{"compound": "gas-phase dissociation Te(OH)(OMe) → Te(OH) + OCH3", "method": "B2GP-PLYP-D3(BJ)//ωB97X-D3(BJ)", "remark": "not checked against measurements", "bond strength (BDE, 0 K) [eV]": 2.36}
{"compound": "the gas-phase dissociation YCl → Y + Cl", "method": "B2GP-PLYP-D3(BJ)//ωB97X-D3(BJ)", "remark": "not checked against measurements; an atom's spin-orbit lowering may be too small", "bond strength (BDE, 0 K) [eV]": 5.30}
{"compound": "Sc(OH) + OH dissociation channel of the isolated Sc(OH)2 molecule", "method": "PBE0-D3(BJ)//ωB97X-D3(BJ)", "remark": "not checked against measurements", "bond strength (BDE, 0 K) [eV]": 5.14}
{"compound": "the gas-phase dissociation InMe2(AsH3) → InMe2 + AsH3", "method": "ωB97M-V//ωB97X-D3(BJ)", "remark": "not checked against measurements", "bond strength (BDE, 0 K) [eV]": 0.16}
{"compound": "gas-phase dissociation SiH(OEt)2 → Si(OEt)2 + H", "method": "PBE0-D3(BJ)//ωB97X-D3(BJ)", "remark": "not checked against measurements", "bond strength (BDE, 0 K) [eV]": 1.78}
{"compound": "RuCl3Br → RuCl2Br + Cl (gas phase)", "method": "PBE0-D3(BJ)//ωB97X-D3(BJ)", "remark": "not checked against measurements; a ground state's spin is unsure", "bond strength (BDE, 0 K) [eV]": 2.43}
{"compound": "gas-phase dissociation tBuCHO → (CH3)2CCHO + CH3", "system": "parent molecule: 2,2-dimethylpropanal", "method": "B2GP-PLYP-D3(BJ)//ωB97X-D3(BJ)", "remark": "not checked against measurements", "bond strength (BDE, 0 K) [eV]": 3.10}
{"compound": "ZrCl3Br → ZrCl2Br + Cl (gas phase)", "method": "PBE0-D3(BJ)//ωB97X-D3(BJ)", "remark": "not checked against measurements", "bond strength (BDE, 0 K) [eV]": 4.86}
{"compound": "gas-phase dissociation iPrNH2 → (CH3)2CNH2 + H", "system": "parent molecule: isopropylamine", "method": "B2GP-PLYP-D3(BJ)//ωB97X-D3(BJ)", "remark": "not checked against measurements", "bond strength (BDE, 0 K) [eV]": 3.72}
{"compound": "gas-phase dissociation CH2=CF → CF + CH2", "system": "parent molecule: 1-fluorovinyl radical", "method": "CCSD(T)//ωB97X-D3(BJ)", "remark": "not checked against measurements", "bond strength (BDE, 0 K) [eV]": 5.30}
{"compound": "gas-phase dissociation CuCl(CNMe) → Cu(CNMe) + Cl", "system": "CNMe: methyl isocyanide", "method": "CCSD(T)//ωB97X-D3(BJ)", "remark": "not checked against measurements", "bond strength (BDE, 0 K) [eV]": 5.34}
{"compound": "gas-phase dissociation SiMe2(nBu) → SiMe(nBu) + CH3", "method": "PBE0-D3(BJ)//ωB97X-D3(BJ)", "remark": "not checked against measurements", "bond strength (BDE, 0 K) [eV]": 2.84}